First-principles data

| Crystal | Case | Method | Result |
|---|---|---|---|
| GaN (gallium mononitride) | substitutional Ca on the Ga site neighboring substitutional In on the Ga site, charge 0, spin 1/2, about C1 symmetry, nucleus: Ca with 4 N at 2.20 to 2.26 Å, part of the defect, 2.26 Å from the atom with the most spin | DD-PBE0 on HSE06 geometries | eQV_zz/h for ⁴³Ca -3.57 MHz; atomic spin population (Voronoi partitioning) 0.040 electrons |
| beta-gallium sesquioxide | substitutional Ca on the Ga site neighboring substitutional Zr on the Ga site, charge +1, spin 1/2, on the Ga site with 6 O at a mean 2.00 Å and the Ga site with 6 O at a mean 2.00 Å, about C1 symmetry, nucleus: Ca with 6 O at 2.15 to 2.31 Å, part of the defect, 2.29 Å from the atom with the most spin | HSE06 hybrid DFT | eQV_zz/h for ⁴³Ca -3.54 MHz; asymmetry of the EFG tensor 0.74; atomic spin population (Voronoi partitioning) -0.001 electrons; spin-up minus spin-down s occupation in the atom's PAW sphere -0.001 electrons; atomic d spin population ρd (PAW sphere) -0.001 electrons |
| AlN (aluminium nitride) | substitutional Ca on the Al site neighboring substitutional O on the N site, charge +1, spin 1/2, about C1 symmetry, nucleus: Ca with 4 N at 2.16 to 2.86 Å and 1 O at 2.20 Å, part of the defect, 2.22 Å from the atom with the most spin | r2SCAN on HSE06 geometries | eQV_zz/h for ⁴³Ca -3.06 MHz; atomic spin population (Voronoi partitioning) 0.048 electrons |